First-principles data

Formula & Space group & System & Functional & Result \\
\hline
ordered Hg$_{0.5}$Zn$_{0.5}$Te & #156 & - & DFT-PBEsol & Voigt–Reuss–Hill shear modulus 17.16 GPa; aggregate Young's modulus Y (VRH) 45.61 GPa; C$_{11}$ 66.51 GPa; C$_{12}$ 34.63 GPa; C$_{13}$ 28.42 GPa; C$_{33}$ 85.74 GPa \\
Sc$_{4}$IrCu$_{2}$In (11$\bar{2}$0) & #166 & 11.6 Å film & DFT-r2SCAN & calculated band gap E$_{g}$ 0.00 eV \\